r2SCAN predicts that an O atom (bonded to 2 In and 1 Ga; 3.18 Å from the defect) at interstitial H (charge -1; as a hydroxyl; nearest metals In at 2.4 Å, Ga at 2.5 Å, In at 2.5 Å, In at 2.7 Å and Ga at 3.0 Å) in amorphous In-Ga oxide (In:Ga = 1:1) (remark: such values missed their lab check; a learned potential made the glass; metals trap two of the electrons, and in HSE06 such forms are almost never as stable as charge +1; includes a lasting rearrangement of the glass) has an oxygen-17 quadrupolar coupling C_Q of 5.10 MHz and an asymmetry parameter η of the electric field gradient tensor of 0.44. r2SCAN gives an O atom (bonded to 1 Ga and 2 Zn; 2.76 Å from the defect) at interstitial H (charge +1; as a hydroxyl; nearest metals Ga at 2.5 Å, Zn at 2.7 Å, In at 2.9 Å, Ga at 3.0 Å and In at 3.0 Å) in low-density a-InGaZnO4 (ρ = 5.24 g/cm³) (remark: such values missed their lab check; a learned potential made the glass) an oxygen-17 quadrupolar coupling C_Q of 4.77 MHz and an asymmetry parameter η of the electric field gradient tensor of 0.58. LAK on r²SCAN geometries predicts that an O atom (bonded to 4 Ga; to 3 Ga without the defect; 2.48 Å from the defect) at an O vacancy (charge 0; the missing O was bonded to 3 Ga; nearest metals Ga at 1.4 Å, Ga at 1.5 Å, Ga at 2.3 Å, Ga at 2.7 Å and Ga at 3.4 Å) in amorphous indium gallium oxide with an atomic In:Ga ratio of 1:5 (remark: such values missed their lab check; a learned potential made the glass; includes a lasting rearrangement of the glass) has an oxygen-17 quadrupolar coupling C_Q of -3.62 MHz. LAK on r²SCAN geometries gives an O atom (bonded to 1 In and 3 Zn; 2.78 Å from the defect) at an O vacancy (charge +2; the missing O was bonded to 4 Zn; nearest metals Zn at 2.0 Å, Zn at 2.4 Å, Zn at 2.4 Å, Zn at 2.5 Å and Zn at 3.2 Å) in amorphous In-Zn oxide (In:Zn = 1:5) (remark: such values missed their lab check; a learned potential made the glass; includes a lasting rearrangement of the glass) an oxygen-17 quadrupolar coupling C_Q of -2.24 MHz. HSE06 on r²SCAN geometries predicts that an O atom (bonded to 2 In, 1 Ga and 1 Zn at 1.96 to 2.31 Å) in amorphous In-Ga-Zn oxide (In:Ga:Zn = 2:3:1) (defect-free, quenched sample 2) (remark: such values missed their lab check; a learned potential made the glass) has an oxygen-17 quadrupolar coupling C_Q of 2.95 MHz. r2SCAN gives an O atom (bonded to 1 Ga and 3 Zn; 3.02 Å from the defect) at interstitial H (charge -1; as a hydroxyl; nearest metals Zn at 2.4 Å, Ga at 2.5 Å, Zn at 2.6 Å, In at 2.8 Å and In at 3.0 Å) in amorphous In-Ga-Zn-O (In:Ga:Zn = 5:1:6) (remark: such values missed their lab check; a learned potential made the glass; it may ionize in a larger cell; metals trap two of the electrons, and in HSE06 such forms are almost never as stable as charge +1) an oxygen-17 quadrupolar coupling C_Q of -3.36 MHz and an asymmetry parameter η of the electric field gradient tensor of 0.69. LAK on r²SCAN geometries predicts that an O atom (bonded to 2 In and 1 Ga; 1.95 Å from the defect) at interstitial H (charge +1; as a hydroxyl; nearest metals Zn at 2.5 Å, Zn at 2.5 Å, In at 2.7 Å, Zn at 2.7 Å and In at 3.0 Å) in amorphous In-Ga-Zn-O (In:Ga:Zn = 2:1:3) (remark: such values missed their lab check; a learned potential made the glass) has an oxygen-17 quadrupolar coupling C_Q of 4.23 MHz. r2SCAN gives an O atom (bonded to 3 In and 2 Zn; 3.44 Å from the defect) at interstitial H (charge +1; as a hydroxyl; nearest metals Zn at 2.3 Å, Zn at 2.4 Å, In at 2.4 Å, Zn at 2.4 Å and In at 2.8 Å) in amorphous In-Zn oxide (In:Zn = 1:2) (remark: such values missed their lab check; a learned potential made the glass) an oxygen-17 quadrupolar coupling C_Q of 2.18 MHz and an asymmetry parameter η of the electric field gradient tensor of 0.64.